Calculated properties

BaLuGe4N7 [P63mc]
functional: r²SCAN
electron band mass: 0.27 m₀

scandium chloride Sc₇Cl₁₂ [#146]
functional: r²SCAN
electron band mass: 8.90 m₀

strontium rhodium hydride Sr₂RhH₇ [#15]
functional: r²SCAN
electron band mass: 1.60 m₀

strontium tantalum oxide Sr₄Ta₂O₉ [#14]
functional: r²SCAN
electron band mass: 1.10 m₀